Simulation summary

According to B2GP-PLYP-D3(BJ)//ωB97X-D3(BJ), the gas-phase dissociative electron attachment e⁻ + ScH(OMe)2 → Sc(OMe)2 + H⁻ (remark: not checked against measurements) has a thermochemical threshold energy at 0 K of 2.48 eV.